Computed values

[HSE] monoclinic caustic soda, neutral point defect V_{H}, simulation box of 24 atoms: calculated gap between filled and empty levels = 2.759 eV, net spin moment of the cell = 1 μB, largest spin moment on one atom = 0.730 μB
[GGA-PBE] 8H-carborundum, point defect B_{C} (site 3 of 4), 12.5% B-doped: lattice constant a = 3.108 Å, lattice constant c = 20.68 Å, mean distance from the doped site to its 4 nearest neighbours = 2.015 Å, change in volume per atom = 2.514 %
[GGA-PBEsol] Bi-Pd compound BiPd (#194), neutral point defect V_{Bi}, palladium-rich, 32 atoms/cell: defect formation energy = 1.66 eV
[GGA-PBEsol] Ti2NbN3 (titanium niobium nitride) (#139), (110) surface, thickness t = 4.3 Å: mean distance to the nearest neighbour = 2.081 Å, distance between the film's outermost nuclei = 2.402 Å, shortest distance between two atoms = 2.047 Å